Calculated properties

Calculations on face-centered cubic Ar with sX-LDA yield a calculated lowest direct band-gap energy E_dir of 9.641 eV. In experiments on it, the band gap is 14.16 eV (solid). Calculations on Al2Se3S2 (Cm) (+2% uniaxial strain along [010]) with DFT (PBEsol) yield a harmonic mean of the directional hole effective masses of 1.167 m₀, a strain-induced change in total energy of 2.604 meV per atom and a longitudinal stress in uniaxial tension (+) or compression (−) of 2.030 GPa. With SevenNet-0 (machine-learned potential), we obtain for SnZrSr2O6 (C2/m) (remark: without LO-TO splitting) a highest optical phonon frequency at Γ of 734 cm-1. With DFT (PBEsol), we obtain for Bi2Si3O9 (P6_3/m) (-2.4% uniaxial strain parallel to [1-100]) an electron band mass of 0.80 m₀.